Calculated properties

Q: What does BEEF-vdW give for rhombohedral InGaSe3 in R3m, #160?
A: The electronic density of states near the Fermi level (within about 0.2 eV) is 0.255 states/eV per atom.

Q: What does HSE06 hybrid DFT give for orthorhombic FePd2Se2 in Ibam, #72 (-2.4% strain along [010], no Poisson relaxation)?
A: The electronic density of states near the Fermi level (within about 0.2 eV) is 0.341 states/eV per atom, the electron spin polarization in an energy window around EF is 13.47 % and the largest single-site spin moment (m_max) is 2.772 Bohr magnetons.

Task: estimate the r2SCAN meta-GGA result for tetragonal CuMo8 in I4/mmm, #139 (+0.5% uniaxial strain parallel to [110]).
Answer: electronic density of states near the Fermi level (within about 0.2 eV) 0.739 states/eV per atom, energy difference ΔE with respect to the unstrained lattice 0.242 meV atom⁻¹ and axial stress under uniaxial loading (tensile positive) 1.024 GPa

Q: What does HSE06 hybrid DFT give for orthorhombic PtSiCSn in Pmm2, #25?
A: The electronic density of states near the Fermi level (within about 0.2 eV) is 0.226 states/eV per atom.

Q: What does r2SCAN meta-GGA give for TiAl3-type TaPd3 (+2.4% strain along [100], no Poisson relaxation)?
A: The electronic density of states near the Fermi level (within about 0.2 eV) is 0.356 states/eV per atom, the avg. Fermi velocity vF is 5.397 10⁵ m/s, the energy difference ΔE with respect to the unstrained lattice is 8.062 meV atom⁻¹ and the axial stress under uniaxial loading (tensile positive) is 6.836 GPa.

Task: estimate the DFT-LDA result for trigonal Nb2VSe4Te2 in P3m1, #156.
Answer: electronic density of states near the Fermi level (within about 0.2 eV) 0.931 states/eV per atom, electron spin polarization in an energy window around EF 3.39 % and largest single-site spin moment (m_max) 0.699 Bohr magnetons

Q: What does SCAN+rVV10 give for InSnP in I4mm?
A: The electronic density of states near the Fermi level (within about 0.2 eV) is 0.446 states/eV per atom and the avg. Fermi velocity vF is 9.556 10⁵ m/s.

Task: estimate the rev-vdW-DF2 result for trigonal CoNiCl6 in P-31m, #162 (+3% uniaxial strain parallel to [0001]) (remark: doubtful: the average over energy may be far from the value at the Fermi level itself, and can even change the other way).
Answer: electronic density of states near the Fermi level (within about 0.2 eV) 0.501 states/eV per atom

Task: estimate the r2SCAN meta-GGA result for SrCoHgGa2 in P4/mmm.
Answer: electronic density of states near the Fermi level (within about 0.2 eV) 0.590 states/eV per atom

Q: What does BEEF-vdW give for tetragonal Cr8Al in I4/mmm, #139 (+1% strain along [001], no Poisson relaxation)?
A: The electronic density of states near the Fermi level (within about 0.2 eV) is 0.763 states/eV per atom.

Q: What does HISS give for Ba3BiAs4 in Immm (+2.25% uniaxial strain along [001]) (remark: doubtful)?
A: The electronic density of states near the Fermi level (within about 0.2 eV) is 0.184 states/eV per atom.

Task: estimate the HSE06 hybrid DFT result for tetragonal Zr3In2Ga in P4/mmm, #123 (-2.25% uniaxial strain parallel to [100]).
Answer: electronic density of states near the Fermi level (within about 0.2 eV) 0.564 states/eV per atom, energy difference ΔE with respect to the unstrained lattice 6.229 meV atom⁻¹ and axial stress under uniaxial loading (tensile positive) -4.135 GPa